Calculations on ilmenite sodium bismuthate(V) with AMSET without the carriers' screening of phonons (r2SCAN's bands fitted to HSE06's, with spin-orbit coupling) yield a relative contribution of polar optical phonons to hole scattering in the pure crystal at 600 K of 86 %, a thermoelectric power factor (PF) anisotropy ratio, best/worst axis, with hole doping optimized for the best axis (AMSET, T = 600 K) of 3.4, a peak thermoelectric power factor (PF) for holes along the most favorable axis calculated with AMSET at 600 K of 1.8 μW/(cm K²), an AMSET electrical conductivity at 600 K for a hole concentration of 10¹⁹ cm⁻³ of 0.00 S/cm and a hole mobility at p = 10¹⁹ cm⁻³ and 600 K (AMSET) of 0.0 cm² V⁻¹ s⁻¹.